Simulation summary

rev-vdW-DF2//r2SCAN+rVV10 predicts that the etch step (*O)3Si(OH) + HCl(g) → (*O)3SiCl + H2O(g) (HCl replacing OH) on amorphous SiO$_{2}$ with a free OH density of 1.4 nm⁻² (initial coordination shell of the reacting Si: 4 O at 1.62, 1.63, 1.65 and 1.66 Å, scissile bond 1.62 Å, supercell area 1.45 nm²) (remark: not checked against measurements; one patch of a glass that a learned potential made; one site of one small amorphous model; the surface is metastable, as it has a lower form) has an adsorption energy E$_{ads}$ before reaction (negative = exothermic) of -0.35 eV, a reaction energy from separated reactants to separated products of 0.11 eV, a reaction energy from separated reactants to adsorbed products of 0.02 eV and a desorption energy of the gas-phase product of 0.08 eV.
rev-vdW-DF2//r2SCAN+rVV10 gives the etch step (*Si)SiH(OH)2 + H2O(g) → *SiH + SiH(OH)3(g) (H2O breaking the last Si-Si back bond) on Si(111) with one H bonded to every outermost Si atom (1.15 nm² supercell) (remark: not checked against measurements) an E$_{ads}$ before reaction (negative = bound) of -0.39 eV, a reaction energy from the separated reactants to the separated products of -0.80 eV, a reaction energy from the separated reactants to the adsorbed products, before desorption of -1.01 eV and an E$_{des}$ of the gaseous product of 0.21 eV.